According to r²SCAN, ErCoC (P4_2/mmc) has a magnetic moment per atom of 1.33 Bohr magnetons per atom.
According to PET-OMat-S (machine-learned potential), I on the Se site (I_Se) (site 3 of 5) in Ti3Se5 (P-1) (1 out of 20) has an energy of substitution of 0.83 eV.
According to GGA-PBEsol, Bi substituting for Sn in SnSi5C6 (Pmm2) (1 in 6) (remark: doubtful) has an energy of substitution of 2.57 eV.
According to EAM (force field), the (11-20) surface of Pt2NiAg (R-3m) (8.2 Å thin film) has a surface energy of 2.11 J/m².
According to GGA-PBEsol, the neutral Se vacancy (V_Se) (site 3 of 3) in Cd4Se3Te (Pm) (32-atom supercell, elemental reference states) has an E_f of 2.70 eV.
According to PET-OMat-S (machine-learned potential), the (111) surface of Li2PtH6 (Fm-3m) (11.4 Å thin film) has a surface energy of 0.11 J/m².
According to HSE12s, a neutral H interstitial in Hf6TiN7 (R-3) (28-atom cell) has a DOS near EF (about ±0.4 eV) of 0.269 states/eV per atom.
At the optB88-vdW level, D022 TaAl3 (I4/mmm) shows a DOS near EF (about ±0.4 eV) of 0.184 states/eV per atom.
According to HSE, the (010) surface of ScWN3 (P2_1/m) (3.5 Å thin film) has a surface energy of 1.22 J/m².
At the GGA-PBEsol level, the (10-10) surface of Cr3Fe3GeAs2 (P-62m) (15.3 Å thin film) shows a work function Φ of 4.27 eV.
At the HSE level, Ba3Zn2NiO6 (C2) shows an arithmetic mean of the Voigt and Reuss shear moduli of 36.05 GPa, a VRH Young's modulus of 95.52 GPa, a maximum spin magnetic moment on a single atom of 1.660 μ_B, an alloy formation enthalpy from the P3121 parent compounds BaZnO2 and BaNiO2 of 2.794 meV per atom, a ν_VRH of 0.325 and a speed of sound (longitudinal, polycrystalline) of 4.914 km/s.
According to GGA-PBEsol, the (11-20) surface of HfInSe2 (R3m) (3.6 Å thin film) (remark: doubtful) has a work function Φ of 4.15 eV.